Simulation summary

At the r2SCAN+rVV10 level, polar orthorhombic (Pca21) Hf0.5Zr0.5O2 with Sr on 3.12% of the cation sites and compensating vacancies on 1.56% of the O sites ((111) film at +3% biaxial strain, one quasi-random Zr16Hf15SrO63 cell) shows an effective coordination number around O of 3.2 and a d_mean(O), bond length of 2.147 Å.
According to r2SCAN+rVV10, tetragonal (P42/nmc) Hf0.5Zr0.5O2 with Ge on 6.25% of the cation sites (clamped to the polar phase's (001) plane at -2% biaxial strain, in its own lowest orientation, one quasi-random Hf15Zr15Ge2O64 cell) has an effective coordination number around O of 3.1 and a d_mean(O), bond length of 2.090 Å.
According to r2SCAN+rVV10, monoclinic HfO2, space group P21/c, with La on 12.5% and Ta on 12.5% of cation sites (unstressed, disorder represented by a single Hf24La4Ta4O64 quasirandom cell) has an effective coordination number around O of 3.2 and a d_mean(O), bond length of 2.132 Å.
According to r2SCAN+rVV10, nonpolar Pbcn Hf0.5Zr0.5O2 with cation-site fractions of 12.5% Mo and 6.25% compensating vacancies (unstressed, disorder represented by a single Zr14Hf12Mo4O64 quasirandom cell) has an effective coordination number around O of 2.7 and a d_mean(O), bond length of 2.052 Å.
According to r2SCAN+rVV10, Li-In co-doped wurtzite ZnO with 8.33% Li and 8.33% In on the cation sites (unstressed, disorder represented by a single Zn40Li4In4O48 quasirandom cell) has an effective coordination number around O of 4.0 and a d_mean(O), bond length of 1.977 Å.
According to r2SCAN+rVV10, t-phase HfO2 (space group P42/nmc) with 6.25 cation% Si and 6.25 cation% Ce (unstressed, disorder represented by a single Hf28Si2Ce2O64 quasirandom cell) (remark: the tetragonal cell is distorted, and is tetragonal only on average) has an effective coordination number around O of 2.9 and a d_mean(O), bond length of 2.068 Å.
At the r2SCAN+rVV10 level, Li-Al co-doped wurtzite ZnO with 25% Li and 25% Al on the cation sites (unstressed, disorder represented by a single Zn24Li12Al12O48 quasirandom cell) shows an effective coordination number around O of 3.6 and a d_mean(O), bond length of 1.885 Å.
At the r2SCAN+rVV10 level, Y-substituted m-phase Hf0.5Zr0.5O2 (P21/c) with an Y cation fraction of 12.5% and a compensating O-vacancy fraction of 3.12% (unstressed, disorder represented by a single Hf14Zr14Y4O62 quasirandom cell) shows an effective coordination number around O of 3.4 and a d_mean(O), bond length of 2.140 Å.
According to r2SCAN+rVV10, polar o-Hf0.5Zr0.5O2 with 3.12% of the cations replaced by Mg and 1.56% of the O sites left vacant as compensation ((001) film, equibiaxial strain +1%, one SQS realization, cell contents Zr16Hf15MgO63) has an effective coordination number around O of 3.4 and a d_mean(O), bond length of 2.141 Å.
At the r2SCAN+rVV10 level, polar o-HfO2 co-doped on the cation sublattice with Ga (12.5%) and Ta (12.5%) (unstressed, disorder represented by a single Hf24Ga4Ta4O64 quasirandom cell) shows an effective coordination number around O of 3.2 and a d_mean(O), bond length of 2.092 Å.
According to r2SCAN+rVV10, monoclinic ZrO2, space group P21/c, with Al on 12.5% and Mo on 6.25% of cation sites (unstressed, disorder represented by a single Zr26Al4Mo2O64 quasirandom cell) (remark: the monoclinic phase is strongly distorted) has an effective coordination number around O of 3.0 and a d_mean(O), bond length of 2.069 Å.
According to r2SCAN+rVV10, tetragonal (P42/nmc) ZrO2 with Al on 12.5% of the cation sites, Si on 6.25% of the cation sites and compensating vacancies on 3.12% of the O sites (stress-free, one quasi-random Zr26Al4Si2O62 cell) has an effective coordination number around O of 2.8 and a d_mean(O), bond length of 2.029 Å.
At the r2SCAN+rVV10 level, the nonpolar orthorhombic Pbcn polymorph of Hf0.5Zr0.5O2 at an Sc cation fraction of 6.25% and a compensating O-vacancy site fraction of 1.56% (film constrained in plane to the (001) net of the polar phase, biaxially strained by -2%, own lowest-energy orientation, alloy modeled by one Hf15Zr15Sc2O63 SQS) shows an effective coordination number around O of 2.9 and a d_mean(O), bond length of 2.078 Å.
According to r2SCAN+rVV10, tetragonal (P42/nmc) Hf0.5Zr0.5O2:Sc with Sc at a cation-site fraction of 12.5% and compensating V_O at an O-site fraction of 3.12% (film constrained in plane to the (001) net of the polar phase, biaxially strained by 0%, own lowest-energy orientation, alloy modeled by one Hf14Zr14Sc4O62 SQS) has an effective coordination number around O of 3.4 and a d_mean(O), bond length of 2.144 Å.
According to r2SCAN+rVV10, Ce-substituted Pca2₁ Hf0.5Zr0.5O2, 6.25% of cation sites ((111) film, equibiaxial strain -3%, one SQS realization, cell contents Hf15Zr15Ce2O64) has an effective coordination number around O of 3.4 and a d_mean(O), bond length of 2.123 Å.
At the r2SCAN+rVV10 level, Ge-substituted Pbcn Hf0.5Zr0.5O2 (3.12% of cation sites) containing uncompensated O-site vacancies on 1.56% of O sites (unstressed, disorder represented by a single Zr16Hf15GeO63 quasirandom cell) shows an effective coordination number around O of 2.9 and a d_mean(O), bond length of 2.085 Å.